* ordered In0.25Al0.75As (I-42m, #121): GGA-PBEsol theoretical band gap Eg 1.3 eV
* BaAu2PbTe4 (I222), on the lattice of BaAu2GeTe4: mTASK theoretical band gap Eg 0.0 eV
* rock-salt zirconium(III) nitride, [001]–[110] shear strain: +2.25%: HISS theoretical band gap Eg 0.0 eV; vs expt.: unstrained ZrN (NaCl type, Fm-3m): band gap 0 eV (a metal, no gap)
* ZnInGaSnN4 (Pm, #6): HSE theoretical band gap Eg 0.7 eV
* GaAl7N8 (Cmmm), -2% biaxial strain in the (001) plane: GGA-PBEsol theoretical band gap Eg 3.5 eV
* L12 MnPt3 (Pm-3m, #221), (111) plane strained biaxially by -1%: HSE theoretical band gap Eg 0.0 eV
* Sc4Pd3PtBi4 (P-43m, #215), same cell size and shape as Gd4Pd3PtBi4: HSE theoretical band gap Eg 0.0 eV
* CaIr2SiPb (I4mm, #107): HSE theoretical band gap Eg 0.0 eV
* CdZn4S3Te2 (R3m, #160), (11-20) plane strained biaxially by +1.5%: r²SCAN theoretical band gap Eg 0.6 eV
* K2Li2SnTe4 (Fmm2, #42), (001) plane strained biaxially by +2.4%: r2SCAN+D3(BJ)-ATM theoretical band gap Eg 1.4 eV
* SrAu2Al (R-3m): HSE12s theoretical band gap Eg 0.0 eV
* Cs2KCo3Se6 (C2/m, #12), +2.4% biaxial strain in (100), no Poisson relaxation: HSE theoretical band gap Eg 1.5 eV
* Ti6Al2O (P-3m1, #164): HSE theoretical band gap Eg 0.0 eV
* CaMgLaAg (F-43m, #216): WC theoretical band gap Eg 0.0 eV
* PbGe2 (C2/m): HSE theoretical band gap Eg 0.0 eV
* LaAs2O4Br (P4/mmm, #123): vdW-DF-cx theoretical band gap Eg 0.3 eV